Simulation summary

| Crystal | Space group | System | Method | Remark | Quadrupole coupling eQVzz/h of ⁹¹Zr [MHz] | Net spin on the atom (in its Voronoi cell) [electrons] |
|---|---|---|---|---|---|---|
| HfZrO4 | Pc | Al on Hf's site next to La on Hf's site, polar orthorhombic phase, Hf and Zr in alternate (001) planes, charge -1, spin 1/2, about C1 symmetry, nucleus: Zr with 7 O at 2.06 to 2.29 Å, 3.55 Å from the atom with the most spin | PBEsol on HSE06 geometries | this charge is never the stable one | -27.1 | -0.001 |
| m-zirconia | - | Hf(Zr)–Mg(Zr) center, charge -1, spin 1/2, about C1 symmetry, nucleus: Zr with 7 O at 2.05 to 2.26 Å, 4.73 Å from the atom with the most spin | DD-PBE0 on HSE06 geometries | this charge is never the stable one | -25.3 | 0.001 |